Computed values

Measurements on Na2S (Fm-3m) find a density of 1.856 g/cm³ (293 K). Measurements on Na2S (antifluorite, Fm-3m) find a cohesive energy of 207.4 kcal/mol. When orthorhombic Na2S in Cmce is calculated with r2SCAN, the density ρ is 1.97 g/cm³, the decomposition energy ΔEd (compound minus competing phases) is 80 meV per atom and the cohesive energy Ec is 2.90 eV atom⁻¹.
We ran r²SCAN+rVV10 on rhombohedral Ru3Zr6Li2Cl6 in R-3 and found that its V/N is 20 Å³ per atom.
When tetragonal CrMnO4 in I-4 is calculated with r²SCAN+U, the density ρ is 2.12 g/cm³.
We ran HSE06 on tetragonal Ni3Ac4O9 in I4mm and found that its calculated direct band gap is 2.01 eV.
When tetragonal Ir5NiP in P4/mmm is calculated with r2SCAN, the E_f is 0.0 eV atom⁻¹.
We ran HSE06 on RbLuS2 in R-3m and found that its calculated direct band gap is 4.13 eV.
We ran r²SCAN+U on trigonal Mn5Rb2O9 in P-3m1 and found that its E_f is -1.9 eV atom⁻¹.
When rhombohedral VTaC2 in R-3m is calculated with r2SCAN, the V/N is 10 Å³ per atom.
When monoclinic EuLiO2 in P21/c is calculated with r2SCAN, the net spin moment is 1.5 Bohr magnetons per atom.
We ran r²SCANh on tetragonal Fe2O5P in I41md and found that its r²SCANh bandgap Eg is 0.79 eV.
When monoclinic Mo2SnF8 in Cm is calculated with a study of an altermagnet's splitting in HSE06 (with r²SCAN+U's k-mesh correction), the average altermagnetic spin splitting (HSE06) is 0.010 eV.
We ran PBE on triclinic CdNaKTe2 in P-1 and found that its V/N is 37 Å³ per atom.